First-principles data

Calculations on tetragonal YScGe [P4/nmm] with HSE06 yield a C33 of 180.0 GPa, a C44 of 57.41 GPa, a Poisson's ratio (Hill) of 0.192, a polycrystalline longitudinal sound velocity of 5.678 km s⁻¹, a v_t (polycrystal) of 3.506 km s⁻¹ and a θ_D from elastic constants of 403.6 K.
With GGA-PBEsol, we obtain for TiNbAlN [P-6m2] a C33 of 326.8 GPa, a C44 of 139.1 GPa, a Poisson's ratio (Hill) of 0.232, a polycrystalline longitudinal sound velocity of 7.739 km s⁻¹, a v_t (polycrystal) of 4.569 km s⁻¹ and a θ_D from elastic constants of 634.8 K.
Calculations on tetragonal AlTiPt6 [P4/mmm] with GGA-PBEsol yield a C33 of 378.1 GPa, a C44 of 129.5 GPa, a Poisson's ratio (Hill) of 0.310, a polycrystalline longitudinal sound velocity of 4.826 km s⁻¹, a v_t (polycrystal) of 2.531 km s⁻¹ and a θ_D from elastic constants of 344.3 K.
Calculations on tetragonal MoV4 [I4/m] with GGA-PBEsol yield a C33 of 331.4 GPa, a C44 of 30.79 GPa, a Poisson's ratio (Hill) of 0.391, a polycrystalline longitudinal sound velocity of 6.111 km s⁻¹, a v_t (polycrystal) of 2.583 km s⁻¹ and a θ_D from elastic constants of 366.1 K.